Calculations on the Zr_Lu defect in Na2LuMoO8P [Ibca, #73] with r2SCAN with HSE06 band edges (remark: further charges may be stable) yield a luminescence band width at room temperature for capture of a hole by the defect with charge 0 of 0.82 eV.
Calculations on the Co_i defect in cubic Dy2O3 with r2SCAN with HSE06 band edges (remark: 4f levels left out) yield a (+/0) thermodynamic transition level above the valence band edge of 4.20 eV, a (+/0) thermodynamic transition level below the conduction band edge of 1.28 eV, a (0/-) thermodynamic transition level above the valence band edge of 4.56 eV and a (0/-) thermodynamic transition level below the conduction band edge of 0.92 eV.
With HSE06, we obtain for a H_i-V_Hf pair in ordered Hf0.5Zr0.5O2 [Pc, #7] (ordered mixed crystal) (remark: the host may rearrange around v_Hf–H_i(+2); a lower state of v_Hf–H_i(+2) may be missing; v_Hf(0) can rearrange into a lower defect; the host may rearrange around v_Hf(0); v_Hf can rearrange into a lower defect) a pair binding energy for V_Hf^0 + H_i^+ + h⁺ → (V_Hf-H_i)^2+ (isolated defects minus complex) of 1.60 eV.
With r2SCAN, we obtain for Ge at infinite dilution in FeB-type TiSi (remark: it replaces Si; with a chemical potential of -0.59 eV for the replaced atom) an impurity solution energy relative to its pure element of -0.19 eV.